Within r2SCAN meta-GGA, rock-salt TmN is found to have a density of states within about 0.2 eV of the Fermi level of 2.261 states/eV per atom, a mean Fermi velocity of 1.006 10⁵ m/s, a spin polarisation near the Fermi level of -98.60 % and a largest spin moment on one atom of 1.794 μB.
L10 NiZn (space group P4/mmm) (-1% uniaxial strain along [110]) was studied in optB88-vdW, where its density of states within about 0.2 eV of the Fermi level equals 0.315 states/eV per atom, its energy relative to the unstrained cell equals 0.388 meV/atom and its uniaxial stress, positive in tension equals -1.075 GPa.
FePdAs (space group P-62m) was studied in GGA-PBE, where its density of states within about 0.2 eV of the Fermi level equals 1.075 states/eV per atom, its spin polarisation near the Fermi level equals -54.16 % and its largest spin moment on one atom equals 2.770 μB.
Within LDA (VWN), SmPd2Ga2 (space group I4/mmm) ((110) plane strained biaxially by -2%) is found to have a density of states within about 0.2 eV of the Fermi level of 2.341 states/eV per atom, a spin polarisation near the Fermi level of 77.54 % and a largest spin moment on one atom of 5.586 μB.
Within DFT-LDA, Ge2SiC (space group R3m) is found to have a density of states within about 0.2 eV of the Fermi level of 0.141 states/eV per atom and a mean Fermi velocity of 4.048 10⁵ m/s.
TaNi3Cu3Ga (space group Pmmm) (pressure: 8 GPa) was studied in optB88-vdW, where its density of states within about 0.2 eV of the Fermi level equals 0.957 states/eV per atom.
Within LDA (VWN), D023 HfAl3 ((100) plane strained biaxially by +2.25%) is found to have a density of states within about 0.2 eV of the Fermi level of 0.281 states/eV per atom.
Within rev-vdW-DF2, MoVTe4 (space group P-6m2) (+1.5% biaxial strain in the (0001) plane) is found to have a density of states within about 0.2 eV of the Fermi level of 0.302 states/eV per atom, a spin polarisation near the Fermi level of -40.72 %, a largest spin moment on one atom of 0.855 μB, an energy relative to the unstrained cell of 4.411 meV/atom and a mean in-plane stress, positive in tension of 1.836 GPa.
Within GGA-PBEsol, Ta4CN3 (space group Cmmm) is found to have a density of states within about 0.2 eV of the Fermi level of 0.343 states/eV per atom.
FePdNi2 (space group R3m) was studied in r2SCAN meta-GGA, where its density of states within about 0.2 eV of the Fermi level equals 0.927 states/eV per atom, its mean Fermi velocity equals 3.394 10⁵ m/s, its spin polarisation near the Fermi level equals -69.95 % and its largest spin moment on one atom equals 2.991 μB.
Within LDA (VWN), CuI2 (space group P4/mmm) (remark: doubtful) is found to have a density of states within about 0.2 eV of the Fermi level of 0.592 states/eV per atom.
Within r2SCAN meta-GGA, A15 Nb3Pt (space group Pm-3n) is found to have a density of states within about 0.2 eV of the Fermi level of 1.201 states/eV per atom.
Within GGA-PBE, Pd2Si (space group Fm-3m) is found to have a density of states within about 0.2 eV of the Fermi level of 0.602 states/eV per atom and a mean Fermi velocity of 5.532 10⁵ m/s.
Within LAK, Mo is found to have a density of states within about 0.2 eV of the Fermi level of 0.534 states/eV per atom, a mean Fermi velocity of 8.159 10⁵ m/s, a shear modulus (Hill average) of 113.5 GPa, a Young's modulus (Hill average) of 294.4 GPa, an elastic constant C11 of 445.3 GPa and an elastic constant C12 of 140.6 GPa. Measurements on it find a shear modulus of 126 GPa (bcc), a Young's modulus of 325 GPa (bcc, 298 K), a C11 of 460 GPa (bcc) and a C12 of 172 GPa (bcc, single crystal, 300 K, adiabatic).
Within GGA-PBEsol, WTaGe2Si2 (space group P4/mmm) is found to have a density of states within about 0.2 eV of the Fermi level of 0.244 states/eV per atom, a Drude plasma energy (mean over directions) of 3.927 eV, a Drude plasma energy (in the basal plane) of 4.426 eV, a Drude plasma energy (along c) of 2.663 eV, a resistivity times mean free path, ρλ (mean over directions) of 21.68 10⁻¹⁶ Ω m² and a resistivity times mean free path, ρλ (in the basal plane) of 17.33 10⁻¹⁶ Ω m².
Fe6SnAs (space group P-6m2) was studied in SCAN, where its density of states within about 0.2 eV of the Fermi level equals 0.550 states/eV per atom, its spin polarisation near the Fermi level equals -29.89 % and its largest spin moment on one atom equals 2.705 μB.
Within SCAN, CaTi2Sn2 (space group P4/nmm) (remark: doubtful) is found to have a density of states within about 0.2 eV of the Fermi level of 0.956 states/eV per atom and a spin polarisation near the Fermi level of 74.54 %.
Pb4C3Ge (space group P-4m2) (pressure: 4 GPa) was studied in GGA-PBEsol (remark: doubtful), where its density of states within about 0.2 eV of the Fermi level equals 0.152 states/eV per atom.
SnGe (space group R3m) (+3% biaxial strain in the (0001) plane, other dimensions held) was studied in RPBE, where its density of states within about 0.2 eV of the Fermi level equals 0.167 states/eV per atom.
ScVAs3I3 (space group Pm) ((001) plane strained biaxially by -2.4%) was studied in DFT-LDA, where its density of states within about 0.2 eV of the Fermi level equals 0.526 states/eV per atom, its spin polarisation near the Fermi level equals 67.64 % and its largest spin moment on one atom equals 2.373 μB.
Zr2Ti2VN5 (space group R3m) was studied in revTPSS, where its density of states within about 0.2 eV of the Fermi level equals 0.466 states/eV per atom.
Within GGA-PBE, FeCo3PtNi3 (space group P4mm) (+1% uniaxial deformation along [001]) is found to have a density of states within about 0.2 eV of the Fermi level of 1.046 states/eV per atom, a spin polarisation near the Fermi level of -65.93 %, a largest spin moment on one atom of 2.788 μB, an energy relative to the unstrained cell of 0.586 meV/atom and a uniaxial stress, positive in tension of 1.696 GPa.
Li2TiMoO6 (space group P4/mmm) (pressure: 5 GPa) was studied in vdW-DF (remark: doubtful), where its density of states within about 0.2 eV of the Fermi level equals 0.085 states/eV per atom.
Within GGA-PBE, LiMo3S6 (space group P-3m1) is found to have a density of states within about 0.2 eV of the Fermi level of 0.561 states/eV per atom.
rock-salt EuO (-1% uniaxial deformation along [111]) was studied in DFT-LDA (remark: doubtful), where its density of states within about 0.2 eV of the Fermi level equals 0.760 states/eV per atom and its spin polarisation near the Fermi level equals 82.17 %.
Within GGA-PBEsol, Si4CGe3 (space group Amm2) (+0.8% uniaxial deformation along [010]) (remark: doubtful) is found to have a density of states within about 0.2 eV of the Fermi level of 0.135 states/eV per atom.
Within MS2, Hf2Nb3C2N3 (space group C2/m) is found to have a density of states within about 0.2 eV of the Fermi level of 0.360 states/eV per atom.
TiAl (space group P4/nmm) (+1% uniaxial deformation along [110]) was studied in r2SCAN meta-GGA, where its density of states within about 0.2 eV of the Fermi level equals 0.865 states/eV per atom and its uniaxial stress, positive in tension equals 0.826 GPa.
VPtTe4 (space group P2/m) was studied in PBE+D3(BJ), where its density of states within about 0.2 eV of the Fermi level equals 0.585 states/eV per atom, its spin polarisation near the Fermi level equals 45.35 % and its largest spin moment on one atom equals 1.613 μB.
HfCr2N3 (space group I4/mmm) was studied in GGA-PBEsol, where its density of states within about 0.2 eV of the Fermi level equals 0.464 states/eV per atom and its spin polarisation near the Fermi level equals 37.80 %.
ZrTi3Si3Ge (space group Pm) (+3.6% biaxial strain in the (001) plane) was studied in GGA-PBEsol, where its density of states within about 0.2 eV of the Fermi level equals 0.392 states/eV per atom, its energy relative to the unstrained cell equals 31.59 meV/atom and its mean in-plane stress, positive in tension equals 8.884 GPa.
Ta2NbN3 (space group Cm) ((001) plane strained biaxially by +2%) was studied in rev-vdW-DF2 (remark: doubtful), where its density of states within about 0.2 eV of the Fermi level equals 0.054 states/eV per atom.